Calculated properties

ordered Mg0.5Zn0.5Se (Cm, no. 8) / r²SCAN / lattice constant a: 27.79 angstrom / lattice constant b: 4.100 angstrom / c: 7.121 angstrom
NdPt5 (P6/mmm), Y substituting for Nd, 1 in 6 / GGA-PBEsol / lattice constant a: 5.333 angstrom / c: 4.376 angstrom / mean distance between the dopant and its 18 nearest neighbours: 3.315 angstrom / relative change in volume per atom: -0.176 %
PdIn4 (P4/nbm, no. 125) / GGA-PBEsol / lattice constant a: 6.280 angstrom / c: 5.797 angstrom / calculated density: 8.216 g/cc / average nearest-neighbor distance ⟨dNN⟩: 2.761 angstrom / minimum interatomic distance: 2.761 angstrom
BaLaBi (I4/mmm) / r²SCAN / lattice constant a: 5.065 angstrom / c: 18.83 angstrom / calculated density: 6.672 g/cc / average nearest-neighbor distance ⟨dNN⟩: 3.555 angstrom / minimum interatomic distance: 3.489 angstrom
Hg3ZrSe2Cl6 (P21/c, no. 14), Ga-for-Hg substitution (Ga(Hg)) (site 1 of 2), dopant: Ga, 8.33% / r2SCAN+D3(BJ) / lattice constant a: 6.568 angstrom / lattice constant b: 7.466 angstrom / c: 13.32 angstrom / relative change in volume per atom: 0.073 %
ordered Sn0.0625Ge0.375Si0.5625 (Pm, no. 6), P-for-Si substitution (P(Si)) (site 1 of 9), 1 out of 18 / r²SCAN / lattice constant a: 6.843 angstrom / lattice constant b: 3.936 angstrom / c: 12.97 angstrom / mean distance between the dopant and its 4 nearest neighbours: 2.403 angstrom / relative change in volume per atom: -0.280 %
CdZn3S2Te2 (Cm, no. 8) / GGA-PBEsol / lattice constant a: 28.04 angstrom / lattice constant b: 4.100 angstrom / c: 7.136 angstrom
Zn6Se5Te (Cm, no. 8) / r²SCAN / lattice constant a: 15.06 angstrom / lattice constant b: 4.057 angstrom / c: 9.670 angstrom
YSc4In2N7 (C2/m, no. 12), Hf-for-Sc substitution (Hf(Sc)) (site 2 of 2), 1 out of 8 / r²SCAN / lattice constant a: 10.69 angstrom / lattice constant b: 3.264 angstrom / c: 9.860 angstrom / mean distance between the dopant and its 6 nearest neighbours: 2.240 angstrom / relative change in volume per atom: 0.070 %
Ba6IrPtAu2 (R3, no. 146) / r²SCAN / lattice constant a: 7.974 angstrom / c: 22.15 angstrom
CaScPt2Ga2 (P-3m1, no. 164), Mg-for-Sc substitution (Mg(Sc)), 1 out of 6 / r²SCAN / lattice constant a: 4.370 angstrom / c: 6.981 angstrom / mean distance between the dopant and its 12 nearest neighbours: 2.889 angstrom / relative change in volume per atom: -0.229 %
Sc4RhPd3 (P4/mmm, no. 123), Ag-for-Pd substitution (Ag(Pd)) (next to 6 Pd and 8 Sc), 1 out of 12 / r²SCAN / lattice constant a: 3.250 angstrom / c: 13.37 angstrom / mean distance between the dopant and its 14 nearest neighbours: 3.058 angstrom / relative change in volume per atom: 0.693 %